Simulation summary

A vacant gallium site neighboring hydrogen at an interstitial site (Va_Ga–Hᵢ) in wurtzite GaN (charge -1, spin 1/2, about C1 symmetry, nucleus: Ga with 4 N at 1.93 to 1.95 Å, 1.93 Å from the atom with the most spin) was studied in PBEsol on HSE06 geometries, where its ⁶⁹Ga quadrupole coupling constant equals 10.6 MHz and its Voronoi atomic spin population ρ equals -0.001 electrons.